{"compound": "CuAl2", "space_group": "I4/mcm", "system": "C at an interstitial site (C_i), θ phase, 96-atom host supercell", "method": "DFT (r2SCAN)", "shortest C-Al distance [Å]": 1.96, "coordination number of C": 4, "relaxation volume [Å³]": 7.5, "lowest principal value of the elastic dipole tensor [eV]": 4.5, "middle principal value of the elastic dipole tensor [eV]": 4.5, "highest principal value of the elastic dipole tensor [eV]": 7}